Calculated properties

A neutral Si-on-Ge antisite in La6SiGe2Se3 [C2/m] (36-atom cell) was studied in HSE06, where its calculated energy gap between occupied and unoccupied states equals 0.000 eV. Within HISS, a neutral Sb-on-Te antisite (4-fold site) in a sheet of Sb2Te5 (35-atom cell) (remark: doubtful) is found to have a total spin magnetic moment of the cell of 1 μB. Within HSE06, Ta3MoC4 [Pm-3m] (remark: doubtful: it includes the strain energy of another functional's geometry) is found to have an energy of mixing ΔE<sub>mix</sub> (reference states: TaC and MoC, both in space group Fm-3m) of 13.96 meV per atom. H<sub>i</sub><sup>0</sup> in Ti<sub>2</sub>Nb<sub>8</sub>Ge<sub>3</sub>Si<sub>3</sub> [P1, #1] (32-atom supercell) was studied in OFR2, where its N(E) within ~0.4 eV of E<sub>F</sub> equals 0.621 states/eV per atom. Within MACE-MPA-0 (machine-learned potential), Sr2AgPdNi7Au [P-6m2] is found to have a shear modulus (VRH average) of 47.27 GPa, a polycrystalline Young's modulus (Hill) of 122.0 GPa, a c<sub>11</sub> of 145.5 GPa, a c<sub>12</sub> of 60.16 GPa, a c<sub>13</sub> of 69.89 GPa and a c<sub>33</sub> of 194.7 GPa. Within HISS, Pt4Au [I4/m] is found to have a N(E) within ~0.2 eV of E<sub>F</sub> of 0.687 states/eV per atom. Sn<sub>3</sub>Ge<sub>2</sub>S<sub>5</sub>Se<sub>5</sub> [Cm, #8] was studied in rVV10, where its minimum optical phonon frequency ω<sub>min</sub> at the Γ point (imaginary modes negative) equals 38.85 cm^-1. Within r2SCAN, the (001) surface of Ir8Al [I4/mmm] (7.7 Å film) is found to have a N(E) within ~0.2 eV of E<sub>F</sub> of 1.166 states/eV per atom.